Computed values

Task: estimate the PBEsol result for CoNi2PtSi4 [Pm] (uniaxial [010] strain of -0.8%).
Answer: volume 12.5 Å³/atom